Calculated properties

PBEsol gives Hf2W [Fmmm, no. 69] a calculated band gap of 0.00 eV. AM05 predicts that cubic Rb2MnF6 (under biaxial strain of -0.8% in the (111) plane) has a net magnetic moment of 0.33 μB per atom. GW (G₀W₀@PBE) predicts that BaPbZr2O6 [Pmm2, no. 25] has a calculated smallest direct gap of 4.663 eV. LDA gives ordered MoSe0.75Te1.25 [Pm, no. 6] (under biaxial strain of -2% in the (001) plane) (remark: doubtful) a hole mass (harmonic mean over directions) of 1.603 m_e. HSE03 predicts that Ge5Si9 [R3m, no. 160] has a calculated smallest direct gap of 1.425 eV. PBE gives ordered Mg0.5Cd0.5S [R3m, no. 160] a calculated smallest direct gap of 1.857 eV. PBE gives TaSi4C5 [R3m, no. 160] a density of states within about 0.2 eV of the Fermi level of 0.241 states/eV per atom. PBEsol gives Zr3MoTi4Si8 [Pmm2, no. 25] (remark: doubtful: it includes the strain energy of another functional's geometry) a formation energy of -0.53 eV per atom. LDA gives Zr5C3Si2 [R-3m, no. 166] (remark: without LO-TO splitting) a highest zone-center phonon frequency of 620 cm⁻¹. PBEsol predicts that Ga3PSb2 [P3m1, no. 156] (uniaxial strain ε = +3% along [11-20]) has a mean transverse strain of -0.736 %. HSE06@PBE predicts that Ga5Al3N8 [Cm] (Cm order with 50% unlike pairs) has a calculated smallest direct gap of 3.768 eV. MACE-MPA-0+D3(BJ) (machine-learned potential) predicts that Al2O3 [R-3, no. 148] (+2% uniaxial deformation along [0001], cell otherwise fixed) has an energy relative to the unstrained cell of 3.498 meV/atom and a uniaxial stress, positive in tension of 6.195 GPa.